With r2SCAN+rVV10, we obtain for the interface between scandium (0001) and ditantalum boride (101) an ideal work of separation (W_sep) of 3.89 J/m2, a work of adhesion (capped at twice the metal surface energy) of 3.00 J/m2, a θ_c of 0 ° and a vertical distance across the interface of 1.89 Å.

Calculations on rhombohedral Sb2Te2Se (0001) on top of rhombohedral alumina (0001) with r2SCAN+rVV10 yield a separation work of 0.42 J/m2, a shortest interatomic distance across the interface of 3.00 Å and an interfacial dipole of -0.67 eV.

With r2SCAN+rVV10, we obtain for the interface between silver (111) and Al-ended Ti2AlN (0001) an ideal work of separation (W_sep) of 2.40 J/m2, a work of adhesion (capped at twice the metal surface energy) of 2.40 J/m2, a θ_c of 20 ° and a vertical distance across the interface of 2.24 Å.

Calculations on P63/mmc Os(0001) on P63/mmc AgCoO2(0001) with r2SCAN+rVV10 (remark: this method failed a lab check: work of separation) yield a separation work of 2.85 J/m2.

With r2SCAN+rVV10, we obtain for tetragonal krypton difluoride (112) on top of tetragonal cadmium germanium arsenide (110) a separation work of 5.53 J/m2, a shortest interatomic distance across the interface of 1.78 Å and an interfacial dipole of 1.80 eV.

With r2SCAN+rVV10, we obtain for CrB-type tantalum monoboride (010) on top of tetragonal silver gallium selenide (110) (remark: this method failed a lab check: work of separation) a separation work of 2.93 J/m2.

With r2SCAN+rVV10, we obtain for cubic scandium fluoride (110) on top of tin selenide (100) [Pnma] a separation work of 0.12 J/m2, a shortest interatomic distance across the interface of 2.98 Å and an interfacial dipole of 0.31 eV.

Calculations on enargite-type copper selenophosphate (010) on top of β-FeSi2 (110) with r2SCAN+rVV10 yield a separation work of 1.37 J/m2, a shortest interatomic distance across the interface of 2.34 Å and an interfacial dipole of -0.28 eV.

With r2SCAN+rVV10, we obtain for α2-Ti3Al (20-21) on top of tetragonal Si3Ge (110) [diamond structure (100)] (remark: this method failed a lab check: work of separation) a separation work of 3.01 J/m2.

Calculations on cubic zinc sulfide (110) on top of pyrochlore lutetium stannate (110) with r2SCAN+rVV10 yield a separation work of 0.90 J/m2, a shortest interatomic distance across the interface of 2.00 Å and an interfacial dipole of 1.10 eV.

With r2SCAN+rVV10, we obtain for hexagonal holmium (0001) on top of trigonal Ni2In3 (01-11) a separation work of 2.70 J/m2, a shortest interatomic distance across the interface of 2.63 Å and a work function of Ho minus that of Ni2In3 of -0.89 eV.

With r2SCAN+rVV10, we obtain for Pna21 CdP2(010) on Fd-3m Gd2Ti2O7(100) a separation work of 0.73 J/m2, a shortest interatomic distance across the interface of 2.16 Å and an interfacial dipole of 0.08 eV.